Simulation summary

HSE06 gives a (100)-oriented surface of TiSe₃ (titanium selenide) (space group P2₁/m) (Se-terminated, with Ti beneath, from the bulk band edges) an ionisation energy of 4.88 eV.